| formula | space group | system | functional | remark | quadrupole coupling constant e²qQ/h for ⁵¹V [MHz] | η |
|---|---|---|---|---|---|---|
| monoclinic ZrO2 | P21/c | vanadium (V, which isn't a vacancy) on Zr's site, charge 0, spin 1/2, about C1 symmetry, nucleus: V with 6 O at 1.76 to 2.35 Å, part of the defect and with the most spin | HSE06 | not checked against measurements | -10.2 | 0.48 |